Within GGA-PBE, the (110) facet of titanium disulfide [Pca2₁, No. 29] (12.7 Å film) is found to have an ionisation energy of 5.49 eV.
The (112̄0) facet of KSrCO₃F [P6̄m2, No. 187] (10.5 Å film) was studied in r2SCAN+D3(BJ)-ATM, where its ionisation energy equals 5.73 eV.
P substituting for Se (P_Se) (next to 3 Ti) in a sheet of TaTi₂Se₆ (16.7% P) was studied in r2SCAN meta-GGA, where its density of states within about 0.4 eV of the Fermi energy equals 0.200 states/eV per atom.
Ta substituting for Mo (Ta_Mo) (next to 8 Mo) in ordered W₀.₂₅Mo₀.₇₅ [Cmmm, No. 65] (8.33% Ta) was studied in GGA-PBEsol (remark: doubtful: the k-mesh, or the interpolation on it, may be too coarse), where its density of states within about 0.4 eV of the Fermi energy equals 0.534 states/eV per atom.
Within optB88-vdW, the (110) facet of bcc indium (13.5 Å film) is found to have a workfunction of 4.02 eV. Experimentally, In (tetragonal, I4/mmm) has a work function of 4.12 eV.
Within GGA-PBE, the (110) facet of ordered Sc₀.₅In₀.₅N [P4/mmm, No. 123] (6.8 Å film) is found to have a surface energy per unit area of 0.89 J m-2.
ordered Al₀.₅Sc₀.₂₅Ga₀.₂₅N [Cm, No. 8] was studied in r2SCAN meta-GGA, where its V/N equals 9.4 Å^3/atom.
A neutral missing Al atom (V_Al) in spinel zinc thioaluminate (28-atom cell, from the pure elements) was studied in r2SCAN meta-GGA, where its formation enthalpy equals 6.94 eV.
Within GGA-PBEsol, the (112̄0) facet of strontium cerate [P3m1, No. 156] (3.8 Å film) is found to have a surface energy per unit area of 0.81 J m-2.
A freestanding sheet of 1T-vanadium ditelluride (3 layers) was studied in PBE+D3(BJ), where its cleaving energy equals 0.66 J m-2.
A neutral Te-on-Se antisite (site 1 of 4) in WMoSe2Te2 [P3m1] (48-atom cell) was studied in r2SCAN+rVV10, where its average outward breathing displacement of the defect's nearest neighbours equals 0.063 angstrom and its maximum host-atom displacement Δr_max equals 0.068 angstrom.
ordered Hf₀.₂Zr₀.₈N [Immm, No. 71] was studied in r2SCAN+rVV10, where its density of states within about 0.4 eV of the Fermi energy equals 0.300 states/eV per atom.
Neutral antisite Hf on the Mg sublattice (Hf_Mg) (4-fold site) in ordered Mg₂Hf₀.₅Zr₀.₅O₄ [C2/m, No. 12] (28-atom cell, from the pure elements) was studied in rev-vdW-DF2 (remark: doubtful: it includes the strain energy of another functional's geometry), where its formation enthalpy equals 2.13 eV.
The (001) facet of iron arsenic sulfide [P2₁/c, No. 14] (8.0 Å film) was studied in GGA-PBEsol (remark: doubtful: it includes the strain energy of another functional's geometry), where its surface energy per unit area equals 1.27 J m-2.
Within DFT-LDA, the (001) facet of eta-AuSn₄ [Ccce, No. 68] (10.0 Å film) is found to have a density of states within about 0.2 eV of the Fermi energy of 0.459 states/eV per atom.
The (101̄0) facet of fully lithiated graphite (LiC₆) (3.7 Å film) was studied in PBE+D3, where its density of states within about 0.2 eV of the Fermi energy equals 0.186 states/eV per atom.
Within r2SCAN+SOC, a neutral missing Pb atom (V_Pb) (next to 4 C) in Pb₄C₃Ge [P4̄m2, No. 115] (32-atom cell, from the pure elements) (remark: doubtful: it includes the strain energy of another functional's geometry) is found to have a formation enthalpy of 3.92 eV.
FePt₂Ni [P4/mmm, No. 123] was studied in EAM (force field), where its V/N equals 12.7 Å^3/atom.
Within GGA-PBE, CuPt [P4/mmm] (remark: doubtful: the cell and its end members may not have kept one structure) is found to have a mixing energy relative to Pt and Cu in the Fm3̄m structure of -125.0 meV atom⁻¹.
Within GGA-PBE, the (001) facet of ReSTe [F4̄3m, No. 216] (10.2 Å film) is found to have a surface energy per unit area of 0.50 J m-2.
Within PBE+D3(BJ), BiInSe2Te [R3m] is found to have a V/N of 28.3 Å^3/atom.
The (001) facet of calcium molybdate [I4₁/a, No. 88] (5.5 Å film) was studied in r2SCAN meta-GGA, where its ionisation energy equals 7.69 eV.
Within GGA-PBE, the (110) facet of cubic cadmium sulfide [F4̄3m, No. 216] (4.2 Å film) is found to have a computed electronic band gap of 2.10 eV. Measurements on bulk CdS (sphalerite, F-43m) find a band gap of 2.4 eV.
Within DFT-LDA, SnGeSi₄ [P3m1, No. 156] (remark: doubtful: it includes the strain energy of another functional's geometry) is found to have a ΔEf of 0.09 eV/atom.